Simulation summary

Within HSE06, Co incorporated on the Ti sublattice in anatase TiO2 (charge +2, spin 3/2, about C1 symmetry, nucleus: O with 3 Ti at 1.91 to 2.00 Å, 4.19 Å from the atom with the most spin) (remark: a lower, rearranged state exists) is found to have an isotropic hyperfine interaction with the oxygen-17 nucleus of -2.15 MHz, an anisotropic ¹⁷O hyperfine coupling constant b (A∥ = a + 2b) of -1.74 MHz, an e²qQ/h for ¹⁷O of -1.18 MHz, a quadrupole asymmetry parameter of 0.78, a Voronoi spin population of the atom of 0.028 electrons and a site-projected net spin of s character (PAW sphere) of 0.001 electrons.
Within HISS, Al on In's site with added F near the interface of amorphous HfO2 on amorphous In2O3 (3.0 Å into the amorphous In2O3 from interface 1) (remark: one site in one model; not checked against measurements) is found to have a fluorine binding energy (positive when bound, relative to the free atom) for a charge-conserving reaction at q = +1 of 4.03 eV, a fluorine binding energy (positive when bound, relative to the free atom) for a charge-conserving reaction at q = 0 of 2.92 eV, an energy released on binding a free F atom, with the Fermi level at the valence-band maximum of amorphous In2O3 of 1.30 eV and an energy gain on capture of a free F atom (positive if bound), Fermi level at the centre of the a-In2O3 gap of 2.78 eV.
gaseous GeCl(NH2) (name: amidochlorogermanium) was studied in binary-encounter-Bethe (BEB) theory on G0W0 levels//ωB97X-D3(BJ) (remark: not checked against measurements), where its electron energy at which the ionization cross section peaks equals 65 eV.
Zr incorporated on the Al sublattice in ScAl3 (Pm-3m, No. 221) was studied in r²SCAN (remark: not checked against measurements), where its dissolution energy of Zr with elemental bulk Zr and Al as reference states equals 1.16 eV.
Within HSE06 on r2SCAN geometries, a Zn atom (bonded to 4 O; 3.95 Å from the defect) at an O vacancy holding one H (charge +1; as H on metal; the missing O was bonded to 1 In and 3 Zn; nearest metals In at 2.0 Å, Zn at 2.1 Å, Zn at 2.3 Å, Zn at 3.1 Å and Zn at 3.2 Å) in amorphous In-Zn oxide (In:Zn = 1:5) (remark: such values missed their lab check; a learned potential made the glass) is found to have a ⁶⁷Zn C_Q of 21.5 MHz.
Within r²SCAN, a freestanding 1.13-nm-thick (11-20)-oriented thin film of MoP (P-6m2, No. 187) (7 atomic planes, ordered array of 5.6 O adatoms per nm² on the upper surface, at 300 K, current flow in the [0001] direction) (remark: not checked against measurements; magnetic here, unlike the bulk, perhaps spuriously; functionals differ widely on its moments) is found to have a width-normalized ballistic conductance of 6.83 G₀/nm, a specific ballistic conductance G_b/A of 0.467 ×10¹⁵ S/m², a ballistic conductance per unit area normalised by its bulk value of 0.636, a (σ/τ)/(σ/τ)_bulk at equal constant τ of 0.406, a majority-spin ballistic conductance fraction G_maj/(G_maj + G_min) of 57 % and a G_bal/G_bal,clean along the same crystal direction of 1.01.
Within PBEsol ΔSCF on r2SCAN+rVV10 geometries, a C atom (bonded to 2 H and C, and to 2 Co of the surface; one of 2 alike) of intact adsorbed C2H4 on bare Co(0001) surface (adsorbed at a surface density of 1.19 × 10¹⁴ per cm²) (remark: not checked against measurements) is found to have a C 1s binding energy shift with respect to C bound to 2 H and another C in gaseous C2H4 (adsorbate-free surface's work function added) of -1.59 eV.
An O atom (bonded to 1 In and 2 Zn; 2.89 Å from the defect) at an O vacancy holding one H (charge +1; as H on metal; the missing O was bonded to 3 In and 1 Zn; nearest metals In at 2.1 Å, Zn at 2.4 Å, In at 2.6 Å, In at 2.7 Å and In at 3.0 Å) in amorphous InZnO_x (In/Zn = 2/1) was studied in LAK on r2SCAN geometries (remark: such values missed their lab check; a learned potential made the glass; includes a lasting rearrangement of the glass), where its nuclear quadrupole coupling constant C_Q of ¹⁷O equals 2.07 MHz.
P on the W site at the coincidence interface between tetragonal WSi2(110) and Ta-terminated TaN(0001) in the WC structure (one solute per 0.71 nm² of interface, lattice-matched at 4:9 surface cells with a 0.2° twist, mismatch strain of 3.1% and 2.3% taken up by TaN) was studied in r²SCAN (remark: not checked against measurements; an idealized interface, with no sites tried inside the TaN; the host has moments that may be an artifact; the conductor would break within itself first), where its bulk-to-free-surface segregation energy of a substitutional solute, bulk WSi2 to WSi2 fracture surface (negative ⇒ segregation favoured) equals -4.65 eV.
A pair made of an O monovacancy and La incorporated on the Zr sublattice in ZrSiO4 (I4_1/amd, No. 141) (charge 0, spin 1/2, about Cs symmetry, nucleus: Zr with 7 O at 2.06 to 2.26 Å, 3.17 Å from the atom with the most spin) was studied in HSE06 (remark: this charge is never the stable one; the isotropic part lacks core polarization), where its ⁹¹Zr dipolar hyperfine term T (A∥ = a_iso + 2T) equals -2.76 MHz.
A pair made of Y incorporated on the Hf sublattice and Sc incorporated on the Hf sublattice in ZrHfO4 (Pc, No. 7) (polar orthorhombic phase, Hf and Zr in alternate (001) planes, charge -1, spin 1/2, about C1 symmetry, nucleus: Zr with 7 O at 2.04 to 2.24 Å, 2.14 Å from the atom with the most spin) was studied in DD-PBE0 on HSE06 geometries (remark: this charge is never the stable one; the isotropic part is numerically unsure by about 3 MHz; the isotropic part lacks core polarization), where its isotropic component of the ⁹¹Zr hyperfine tensor equals 6.32 MHz.
Within r2SCAN on HSE06 geometries, interstitial Mo in 4H-SiC (P63mc) (4H polytype, charge +1, spin 1/2, about C3v symmetry, nucleus: C with 4 Si at 1.88 to 1.99 Å and 1 Mo at 2.31 Å, 2.31 Å from the atom with the most spin, mean of 3 alike) (remark: in a test radical the isotropic part was over 25% off the all-electron value) is found to have an A_iso(¹³C) of -5.05 MHz and a b(¹³C) (where A∥ = a + 2b) of 0.35 MHz.
an extra Ta atom in amorphous Pd80Si20 (relaxed from the largest voids, mean over sites) was studied in PBEsol on r2SCAN geometries (remark: the same calculation in r2SCAN missed its lab check; a learned potential made the glass; other atoms move most in some hops; single hops understate the barrier to diffusion), where its migration barrier of the lowest-energy single hop, relative to its starting site equals 1.09 eV.
Within HSE06, a pair made of H at an interstitial site and Te incorporated on the P sublattice in GaP (charge +1, spin 1/2, about Cs symmetry, nucleus: P with 4 Ga at 2.36 to 2.37 Å, 2.36 Å from the atom with the most spin, mean of 2 alike) (remark: this charge is never the stable one; the isotropic part lacks core polarization) is found to have a ³¹P HFC A_xx (principal value of smallest magnitude) of 53.6 MHz, an intermediate-magnitude principal value of the ³¹P hyperfine tensor of 55.4 MHz and a ³¹P A-tensor principal component of greatest magnitude of 87.4 MHz.
Within r2SCAN+rVV10, the band of the Si-O stretch of OH bonded to Hf and Si (mixed with the torsion of OH bonded to Si; 2 modes per cell) at the reacting site before the step O-H* + O-Hf(OH)3* → (O)2Hf(OH)2* + H2O (earlier: HfCl4 binds at O-H and loses Cl as HCl, then H2O replaces the grafted group's Cl with OH, releasing HCl (three times)) on a-SiO2 surface at a coverage of 4.1 OH/nm² (cell covering 1.5 square nanometres) (remark: such values missed their lab check in r2SCAN+rVV10; one small patch, and a learned potential made the glass) is found to have a min. harmonic freq. in the band of 895 cm-1, a position of the band's highest-lying mode in the harmonic approximation of 919 cm-1, a harmonic vibrational wavenumber for light polarised along the surface normal of 895 cm-1 and a harmonic vibrational wavenumber for polarisation in the surface plane of 915 cm-1.
Mn incorporated on the Y sublattice in cubic Y2O3 (Ia-3, No. 206) (charge -1, spin 5/2, on the Y site with 6 O at a mean 2.28 Å, about S6 symmetry, nucleus: O with 3 Y at 2.22 to 2.29 Å and 1 Mn at 2.30 Å, 2.3 Å from the atom with the most spin, mean of 6 alike) was studied in HSE06, where its isotropic hyperfine interaction with the oxygen-17 nucleus equals -5.54 MHz, its anisotropic ¹⁷O hyperfine coupling constant b (A∥ = a + 2b) equals -0.85 MHz, its e²qQ/h for ¹⁷O equals -1.62 MHz, its quadrupole asymmetry parameter equals 0.08, its Voronoi spin population of the atom equals 0.042 electrons and its site-projected net spin of s character (PAW sphere) equals 0.003 electrons.